DFT results

formula  case  theory  remark  ETS − EIS, with the reactants adsorbed separately as the initial state [eV]
reaction hfac* + HI* → Hhfac* + I* on Ru(0001)  Hhfac: hexafluoroacetylacetone (enol), hfac: hexafluoroacetylacetonate  rev-vdW-DF2  this method missed its lab check; a lower minimum lies just before the saddle; the top lies below the separated reactants or products  -0.27
reaction Mo(acac)* + O* → Mo* + CH3C(O)2CHC(CH3)O* on Mo(110)  acac: acetylacetonate  r²SCAN+rVV10//rev-vdW-DF2  the same calculation in rev-vdW-DF2 missed its lab check; only an estimate, as no saddle converged  1.35
surface reaction CH2CH* + O* ⟶ CH2C* + OH* on the Rh(111) slab  -  optB88-vdW//rev-vdW-DF2  the same calculation in rev-vdW-DF2 missed its lab check  1.16